AM05 run on Rh₃CuAl₂ (P4/mmm), Sn substituting for Al, 1 in 8 (remark: doubtful: it includes the strain energy of another functional's geometry) finished: substitution energy = 1.46 eV